ωB97M-V//r2SCAN+rVV10 gives the reaction Hf* + 4 F* + 3 Ga(NMe2)3(g) → Hf vacancy + HfF(NMe2)3(g) + 3 GaF(NMe2)2(g) at a top Hf atom (originally bonded to 6 F) on HfF4(-111) (1.78 nm² cell) (remark: r2SCAN+rVV10 missed its lab check on which materials etch) an overall reaction energy, normalized per atom removed of 4.29 eV.

r2SCAN predicts that an O atom (bonded to 2 In and 2 Zn; 2.98 Å from the defect) at interstitial H (charge -1; as a hydroxyl; nearest metals Zn at 2.4 Å, In at 2.5 Å, Zn at 2.8 Å, Zn at 2.8 Å and Zn at 2.9 Å) in amorphous In-Zn oxide (In:Zn = 2:1) (remark: not checked against measurements; a learned potential made the glass; it may ionize in a larger cell; metals trap two of the electrons, and in HSE06 such forms are almost never as stable as charge +1; includes a lasting rearrangement of the glass; without the cell's charged background, about 0.2 eV higher per unit of positive charge; with the core hole its sign may differ) has a ΔE$_B$(O 1s, initial state) with respect to the pristine-film O average of -0.21 eV and an initial-state chemical shift of the O 1s XPS binding energy from the same atom's defect-free value of -0.15 eV.

B2GP-PLYP-D3(BJ)//ωB97X-D3(BJ) predicts that the gas-phase ion-pair formation e⁻ + Sn(MeCp)2 → Sn(MeCp)⁺ + MeCp⁻ + e⁻ (remark: not checked against measurements) has an E$_{th}$ (thermochemical, 0 K) of 6.17 eV.

optB88-vdW//rev-vdW-DF2 predicts that Si$_2$Cl$_6$* → 2 SiCl$_3$* over Si-terminated tetragonal MoSi$_2$(112) bearing 9.7 O atoms/nm² (1.24 nm² cell) (remark: the same calculation in rev-vdW-DF2 missed its lab check on clean surfaces' barriers; the surface itself rearranges; counts from the reactant's rearranged layer; the top may be too high, as its layer is in a higher form than the reactant's; the search may have missed a lower arrangement of the layer; may include a further rebuilding of the surface; a lower path may have been missed; only an estimate, as no saddle converged) has a saddle-point energy with respect to the gaseous reactant of 0.97 eV.

r2SCAN+rVV10//rev-vdW-DF2 predicts that acetylacetonate transfer from adsorbed Al(acac) to the Rh(100) surface to leave a bare Al adatom (acac: acetylacetonate) (remark: this method puts whole depositions too far uphill) has a reaction energy relative to isolated adsorbed species, without coadsorbate interactions of 0.62 eV.

r2SCAN+rVV10 predicts that the band of the rock of CH2 bonded to C and Si (mixed with the rock of CH2 bonded to two C; the lower in wavenumber of 2 such; one mode per cell) at the reacting site after the step O-H* + Si(nPr)Cl3 → O-Si(nPr)Cl2* + HCl on hydroxylated m-HfO$_2$($\bar{1}$11) with 2.3 terminal and 2.3 bridging OH groups per nm² (1.3 nm² cell) (remark: such values missed their lab check in r2SCAN+rVV10; the product may have lower forms) has an ω$_{harm}$ of 713 cm-1.

PBEsol ΔSCF on r2SCAN+rVV10 geometries predicts that a Co atom (bonded to 7 C, and to Ir of the surface) of intact adsorbed CoCp(CO)2 on p(2×2)-O/Ir(111) (0.25 ML, fcc hollow) (coverage 0.98 per nm²) (remark: its lab check passed, but had no case like this; its calibration, in a metal, may not carry over; at best metastable, as a reacted form is lower; a bond of the surface opens; less sure for a transition metal in a compound) has a BE(Co 2p3/2) relative to the Fermi edge with single-line experimental calibration of 779.01 eV.

RPBE ΔSCF on r2SCAN+rVV10 geometries gives a C atom (in C5H5; bonded to H and 2 C, and to Ti of the surface; one of 2 alike) of reacted NiCp2 (split into C5H5Ni (on N) and C5H5 (on Ti)) on clean TiN(100) (coverage 0.86 per nm²) (remark: its lab check passed, but had no case like this; other products may be lower) a BE(C 1s) relative to the Fermi edge with single-line experimental calibration of 284.04 eV.

optB88-vdW//rev-vdW-DF2 predicts that the reaction Ru(EtCp)(dmpd)* → Ru(dmpd)* + (EtCp)* on Ru(0001) precovered with 7.5 CO per nm² (1.59 nm² cell, dmpd: 2,4-dimethylpentadienyl) (remark: the same calculation in rev-vdW-DF2 missed its lab check on clean surfaces' barriers; a lower path may have been missed; the saddle is mainly another motion than the bond's breaking) has a forward barrier E$_a$,fwd, referenced to the adsorbed reactant of 0.85 eV.

r2SCAN with half a core hole gives the mean spectrum of 8 random O atoms in melt-quenched amorphous InGaZnO$_4$ (quench rate 3 K/ps) (defect-free, quenched sample 5, 1 eV broadening, energy scale calibrated to ZnO's measured peak) (remark: such values missed their lab check; a learned potential made the glass) an oxygen K-edge XAS onset (0.25 Mb cross-section threshold) of 531.84 eV, an absorption-weighted mean photon energy ⟨E⟩ at the O K edge from 528 to 548 eV of 538.90 eV, an E$_{peak}$ (O K-edge XAS, peak 1 of 2) of 535.2 eV and an O K-edge absorption peak energy (2nd of 2 peaks) of 537.3 eV.

LAK on r2SCAN geometries predicts that an In atom (bonded to 6 O; 3.56 Å from the defect) at an O vacancy holding two H (charge +2; as one H on metal and a hydroxyl; the missing O was bonded to 2 In and 1 Ga; nearest metals Ga at 1.8 Å, In at 2.0 Å, In at 2.3 Å, In at 3.2 Å and In at 3.5 Å) in amorphous In-Ga-Zn oxide (In:Ga:Zn = 10:1:1) (remark: such values missed their lab check, which had only other elements; a learned potential made the glass) has a QCC C_Q for In-115 of 156 MHz.

r2SCAN gives an In atom (bonded to 6 O at 2.09 to 2.33 Å) in amorphous 2:3:1 indium-gallium-zinc oxide (defect-free, quenched sample 8) (remark: such values missed their lab check, which had only other elements; a learned potential made the glass) a QCC C_Q for In-115 of 125 MHz and an EFG tensor asymmetry of 0.79.

r2SCAN gives Ta-segregated Cu(001)/TiN(001) coincidence interface (one solute atom per 0.83 nm², matched at 13:9 surface cells, rotated by 33.7°, TiN strained by 1.5% and 1.5%) (remark: this method missed its lab check; an idealized interface, with no sites tried inside the TiN) a ΔW$_{sep}$ per solute atom (Rice-Wang), solute on the TiN fracture surface, negative for embrittlement of 4.36 eV and a shift in the work of separation per unit interface area due to segregation, for cleavage leaving the solute on TiN of 0.84 J/m².

r2SCAN on r2SCAN+rVV10 geometries predicts that a surface Si atom (bonded to 3 Si, and to Cl of the adsorbate; 1.3 Å below the adsorbate-free surface's top heavy atom) beside reacted AlMe2Cl (split into CH3AlCl (on Si) and CH3 (on Si)) on bare Si(111), with adatoms and rest atoms (2×2) (coverage 0.65 per nm²) (remark: the real surface's full reconstruction is left out; other products may be lower) has a ground-state QTAIM charge of Si of 0.20 e and a q$_{Bader}$(Si) with the core hole (hole charge included) of -0.70 e.

optB88-vdW on rev-vdW-DF2 geometries gives an ordered monolayer of the thiol C11H22S (R-SH → RS* + ½ H2, R = undec-10-enyl) on clean NiAl(110) surface (4.33 molecules per nm², 1 per cell) (remark: not checked against measurements; noisy by about 0.05 eV) a work function of the unfunctionalized surface of 4.92 eV.

HSE06 on r2SCAN geometries gives a Zn atom (bonded to 4 O; to 3 O without the defect; 3.96 Å from the defect) at an O vacancy holding two H (charge +2; as one H on metal and a hydroxyl; the missing O was bonded to 3 Ga; nearest metals Ga at 1.6 Å, Ga at 2.6 Å, Ga at 3.0 Å, Ga at 3.3 Å and Ga at 3.3 Å) in non-crystalline Ga-Zn oxide of metal composition Ga:Zn = 5:1 (remark: such values missed their lab check; a learned potential made the glass) a ⁶⁷Zn quadrupole coupling constant (C_Q) of -13.3 MHz.